Simulation summary

gaseous CoCp(SMe2)⁺, quartet, cation of: (cyclopentadienyl)(dimethyl sulfide)cobalt by B2GP-PLYP-D3(BJ)//ωB97X-D3(BJ) (remark: the doublet is spin-contaminated, so the true gap may differ much) → electronic energy of the doublet relative to the quartet 0.59 eV
gaseous Co(acac)(C4H6)⁻, quartet, anion of: (acetylacetonato)(butadiene)cobalt by r²SCAN-D4//ωB97X-D3(BJ) (remark: a ground state's spin is unsure) → electronic energy of the doublet relative to the quartet -0.33 eV
gaseous Cr(CO)4(NMe3)⁺, quartet, cation of: tetracarbonyl(trimethylamine)chromium by B2GP-PLYP-D3(BJ)//ωB97X-D3(BJ) (remark: a ground state's spin is unsure; spin-contaminated) → electronic energy of the doublet relative to the quartet -0.44 eV